DFT results

Within GGA-PBEsol, Sr4Po3S (Pm-3m, No. 221) (remark: doubtful: the cell and its end members may not have kept one structure) is found to have a mixing enthalpy with respect to Fm-3m SrPo and Fm-3m SrS of 99.60 meV/atom. Sr2PoS (P4/mmm) was studied in PET-MAD-S 1.6 (machine-learned potential), where its mixing enthalpy with respect to Fm-3m SrPo and Fm-3m SrS equals 145.0 meV/atom.